Simulation summary

| Formula | Space group | Case | Functional | ⟨d_NN⟩ [Å] | Minimum first-shell coordination distance d_min of Sr [Å] | Longest Sr bond length in the first coordination shell [Å] |
|---|---|---|---|---|---|---|
| In9Ir2Sr | No. 191 | +2.4% biaxial strain in (11-20), no Poisson relaxation | r2SCAN | 2.879 | 3.888 | 4.548 |